2H-molybdenum ditelluride (P6$_3$/mmc) | optB86b-vdW | mass density: 7.67 g/cc | energy relative to the most stable decomposition products: -78 meV atom⁻¹ [observed: density 7.8 g/cm³ (2H (α))]
Ni$_2$K$_5$O$_4$F (P4/nmm) | r²SCAN+U | shear elastic modulus: 17 GPa | Young's modulus E: 43 GPa
PbP$_2$N$_4$ (Pna2$_1$), temperature: 300 | Boltzmann equation in PET-MAD, on a structure that the potential relaxed and DFT didn't | orientationally averaged κ$_{ph}$ at T = 300 K from the BTE with MLIP force constants: 5.31 W/mK | maximum directional lattice thermal conductivity κ$_{lat}$ at T = 300 K (BTE with MLIP force constants): 5.86 W/mK | min. principal κ$_L$ (300 K, BTE, MLIP): 5.02 W/mK | highest-to-lowest directional ratio of lattice thermal conductivity κ$_l$ at 300 K obtained by solving the BTE with a machine learning potential (MLP): 1.17 | directionally averaged lattice thermal conductivity κ$_L$ of the isotopically pure crystal at 300 K from the phonon BTE with an ML potential: 5.32 W/mK | MLIP-BTE average phonon linewidth normalized by frequency at 300 K: 1.07 %
Cd$_3$(AsO$_4$)$_2$ (cadmium arsenate) (P2$_1$/c) | r²SCAN | incompressibility: 63 GPa
cadmium beryllium telluride (CdBeTe$_2$) (I-42d), (110) face | r²SCAN+rVV10 | surface formation energy: 0.5 J m⁻²
sodium lithium beryllium oxide (Na$_3$Li$_3$BeO$_4$) (P6$_3$mc) | r²SCAN | formation energy from the elements: -1.8 eV per atom
Li$_2$GeS$_3$ (lithium metathiogermanate) (P6$_1$) | HSE | calculated lowest direct bandgap: 3.13 eV
AlCr$_6$Si$_2$B$_6$ (Cmmm) | r²SCAN | formation energy from the elements: -0.3 eV per atom
strontium chromium vanadium oxide (SrCr$_2$VO$_6$) (Cmc2$_1$), temperature: 300 | Boltzmann equation in PET-OMat, on a structure that the potential relaxed and DFT didn't | coherence fraction κ$_C$/κ$_L$ at 300 K (MLIP, BTE): 7.24 % | four-phonon scattering rate normalized to the total rate for heat-carrying phonons at 300 K (BTE with MLP force constants): 4.5 % | phonon mean free path at which the normalized cumulative κ$_L$ reaches 0.5 (BTE with an MLFF, T = 300 K): 11.2 nm | κ$_L$ along a at 300 K (MLIP, BTE): 8.94 W/mK | lattice contribution to the thermal conductivity along b at 300 K (Boltzmann transport, ML interatomic potential): 8.26 W/mK | c-axis lattice thermal conductivity at 300 K from the Boltzmann transport equation with a machine-learned potential: 2.80 W/mK
gallium aluminum oxide (Ga$_9$Al$_3$O$_{17}$) (R3m) | HSE | calculated bandgap: 3.8 eV
lanthanum zirconium selenide (La$_2$ZrSe$_5$) (Pnma), (011) face | r²SCAN+rVV10 | surface formation energy: 0.7 J m⁻²
potassium sodium aluminum phosphide (K$_4$NaAlP$_2$) (Ibam) | r²SCAN | energy width ΔE of the transparent range above the lowest plasmon resonance: 0.27 eV | photon-energy span of the hyperbolic band: 0.73 eV | CIELAB chroma: 3 | L* colour parameter: 43 | a* (+ red, − green): 3 | CIE 1976 colour parameter b*: 0.0